[GGA-PBEsol] LaGeNbO₆ (P3̄1c, No. 163): bulk modulus = 148 GPa
[GGA-PBEsol] V2CrIr9 (P4/mmm): bulk modulus = 351 GPa
[GGA-PBEsol] CoPd7 (Fm-3m), on the lattice of CoFe7: bulk modulus = 928 GPa
[GGA-PBEsol] Ga₂Al₅As₄Bi₃ (R3m, No. 160): bulk modulus = 55 GPa